DFT results

## Ta2Ir (I4/mmm, no. 139), keeping the Zr2Ir lattice
r2SCAN+D3(BJ)+SOC results
density of states within about 0.2 eV of the Fermi level: 1.011 states/eV per atom
mean Fermi velocity: 3.989 10⁵ m/s

## HfZrMn4 (F-43m)
PBEsol results
elastic constant C44: 55.27 GPa
largest spin moment on one atom: 0.776 μB
Poisson's ratio (Hill average): 0.376
longitudinal speed of sound in a polycrystal: 5.332 km/s
transverse speed of sound in a polycrystal: 2.377 km/s
elastic Debye temperature: 333.6 K